Task: estimate the r2SCAN result for Rh3Al in P63/mmc.
Answer: unscreened plasma energy of free electrons 3.81 eV, least unscreened plasma energy over polarisations 3.70 eV, lowest plasmon 21.39 eV, plasmonic quality −ε1/ε2 at 633 nm 0.46, sunlight absorbed by an opaque piece 31 % and daylight through a 10 nm film 16 %

Task: estimate the r2SCAN result for Ca3Ni2In7 in Cmmm, no. 65.
Answer: unscreened plasma energy of free electrons 3.95 eV, least unscreened plasma energy over polarisations 3.14 eV, lowest plasmon 11.43 eV, plasmonic quality −ε1/ε2 at 633 nm 0.91, sunlight absorbed by an opaque piece 32 % and daylight through a 10 nm film 29 %

Q: What does r2SCAN give for Ti4SnP2S in P-6m2?
A: The unscreened plasma energy of free electrons is 3.22 eV, the least unscreened plasma energy over polarisations is 2.26 eV, the lowest plasmon is 19.25 eV, the plasmonic quality −ε1/ε2 at 633 nm is 0.24, the sunlight absorbed by an opaque piece is 44 % and the daylight through a 10 nm film is 31 %.

Task: estimate the r2SCAN result for RhAl5 in Pmma, no. 51.
Answer: unscreened plasma energy of free electrons 5.72 eV, least unscreened plasma energy over polarisations 4.76 eV, lowest plasmon 17.24 eV, plasmonic quality −ε1/ε2 at 633 nm 0.21, sunlight absorbed by an opaque piece 30 % and daylight through a 10 nm film 11 %